Relaxed structures from a DFT study of the reaction SiMe3(NMe2) → SiMe3* + NMe2* (dissociative adsorption) on bare Rh(111)

They can include metastable forms and reference structures, such as a clean host or a free molecule. Learned potentials proposed many of the starting structures, and made any amorphous part.

A slab (C5H15NRh64Si, net moment 1.6 μB), relaxed in r2SCAN+rVV10 with the first 32 atoms held:
86
Lattice="10.7142 0 0 -5.3571 9.2788 0 0 0 25" pbc="T T F"
Rh 0 1.546 6
Rh 2.679 1.546 6
Rh 5.357 1.546 6
Rh 8.036 1.546 6
Rh -1.339 3.866 6
Rh 1.339 3.866 6
Rh 4.018 3.866 6
Rh 6.696 3.866 6
Rh -2.679 6.186 6
Rh 0 6.186 6
Rh 2.679 6.186 6
Rh 5.357 6.186 6
Rh -4.018 8.506 6
Rh -1.339 8.506 6
Rh 1.339 8.506 6
Rh 4.018 8.506 6
Rh 1.339 0.773 8.187
Rh 4.018 0.773 8.187
Rh 6.696 0.773 8.187
Rh 9.375 0.773 8.187
Rh 0 3.093 8.187
Rh 2.679 3.093 8.187
Rh 5.357 3.093 8.187
Rh 8.036 3.093 8.187
Rh -1.339 5.413 8.187
Rh 1.339 5.413 8.187
Rh 4.018 5.413 8.187
Rh 6.696 5.413 8.187
Rh -2.679 7.732 8.187
Rh 0 7.732 8.187
Rh 2.679 7.732 8.187
Rh 5.357 7.732 8.187
Rh 0.002 0.009 10.348
Rh 2.676 0.01 10.332
Rh 5.361 0.011 10.336
Rh 8.036 0.003 10.329
Rh 4.019 2.314 10.329
Rh -0.004 4.62 10.341
Rh 2.677 4.637 10.33
Rh 5.362 4.634 10.332
Rh 8.038 4.622 10.332
Rh -4.016 6.964 10.33
Rh -1.337 6.964 10.33
Rh 1.34 6.966 10.335
Rh 4.018 6.97 10.337
Rh 1.351 2.303 10.396
Rh 6.677 2.31 10.367
Rh 9.38 2.306 10.385
Rh 8.02 1.542 12.548
Rh -1.336 3.896 12.545
Rh 1.354 3.899 12.485
Rh 4.023 3.928 12.467
Rh 6.691 3.879 12.483
Rh -2.683 6.185 12.48
Rh 0.01 6.189 12.486
Rh 2.673 6.204 12.494
Rh 5.368 6.2 12.492
Rh -4.016 8.484 12.479
Rh -1.334 8.456 12.459
Rh 1.35 8.506 12.493
Rh 4.012 8.492 12.487
Rh 0.03 1.547 12.635
Rh 2.736 1.565 12.6
Rh 5.334 1.56 12.63
N 4.018 1.533 14.256
H 0.969 1.272 14.388
H -1.354 8.685 14.543
Si 9.048 2.029 14.62
H 4.034 3.654 14.571
H -1.211 4.601 14.745
C 3.984 0.351 15.119
C 0.089 1.371 15.086
C 3.999 2.704 15.134
C -1.726 3.804 15.309
H 7.951 4.123 15.433
H -0.027 0.378 15.523
H 7.932 0.002 15.583
H 3.065 0.346 15.719
H 6.908 1.434 15.736
H 3.081 2.712 15.734
H 4.853 0.337 15.786
C 7.934 1.07 15.813
H 0.463 2.084 15.828
H 4.867 2.693 15.805
H -1.241 3.779 16.293
H 8.282 1.212 16.843

A slab (C5H15NRh64Si, net moment 1.5 μB), relaxed in r2SCAN+rVV10 with the first 32 atoms held:
86
Lattice="10.7142 0 0 -5.3571 9.2788 0 0 0 25" pbc="T T F"
Rh 0 1.546 6
Rh 2.679 1.546 6
Rh 5.357 1.546 6
Rh 8.036 1.546 6
Rh -1.339 3.866 6
Rh 1.339 3.866 6
Rh 4.018 3.866 6
Rh 6.696 3.866 6
Rh -2.679 6.186 6
Rh 0 6.186 6
Rh 2.679 6.186 6
Rh 5.357 6.186 6
Rh -4.018 8.506 6
Rh -1.339 8.506 6
Rh 1.339 8.506 6
Rh 4.018 8.506 6
Rh 1.339 0.773 8.187
Rh 4.018 0.773 8.187
Rh 6.696 0.773 8.187
Rh 9.375 0.773 8.187
Rh 0 3.093 8.187
Rh 2.679 3.093 8.187
Rh 5.357 3.093 8.187
Rh 8.036 3.093 8.187
Rh -1.339 5.413 8.187
Rh 1.339 5.413 8.187
Rh 4.018 5.413 8.187
Rh 6.696 5.413 8.187
Rh -2.679 7.732 8.187
Rh 0 7.732 8.187
Rh 2.679 7.732 8.187
Rh 5.357 7.732 8.187
Rh 0.002 0 10.336
Rh -1.34 2.327 10.341
Rh 1.341 2.326 10.341
Rh 4.024 2.315 10.338
Rh 6.69 2.324 10.332
Rh -0.011 4.649 10.333
Rh 2.68 4.64 10.336
Rh 5.363 4.636 10.339
Rh -4.013 6.955 10.345
Rh -1.342 6.96 10.346
Rh 1.326 6.964 10.332
Rh 4.015 6.955 10.343
Rh -2.671 9.277 10.347
Rh 2.673 9.276 10.338
Rh 5.355 0.02 10.375
Rh 8.017 4.63 10.376
Rh 0.017 1.544 12.496
Rh 2.668 1.541 12.496
Rh 8.084 1.517 12.473
Rh -1.329 3.87 12.498
Rh 1.328 3.869 12.492
Rh 3.976 3.891 12.464
Rh -2.692 6.176 12.507
Rh 2.672 6.194 12.496
Rh 5.362 6.197 12.498
Rh -4.017 8.504 12.5
Rh -1.339 8.52 12.512
Rh 1.344 8.498 12.493
Rh 4.031 8.495 12.494
Rh 5.385 1.568 12.621
Rh 6.694 3.828 12.631
Rh -0.002 6.192 12.576
N 6.01 2.703 14.253
H 4.165 3.764 14.543
H 7.86 1.661 14.574
Si 0.043 6.287 14.918
C 7.012 2.097 15.134
C 4.982 3.287 15.117
H -1.114 8.501 15.211
H -1.297 4.22 15.322
H 2.534 6.197 15.265
H 1.96 7.862 15.327
H 0.427 3.855 15.413
H -2.26 7.171 15.393
C 1.713 6.835 15.614
C -1.237 7.489 15.617
H 6.559 1.291 15.723
H 4.524 2.511 15.741
C -0.332 4.598 15.675
H 7.427 2.853 15.811
H 5.421 4.063 15.756
H 1.69 6.782 16.71
H -1.129 7.552 16.707
H -0.376 4.676 16.769
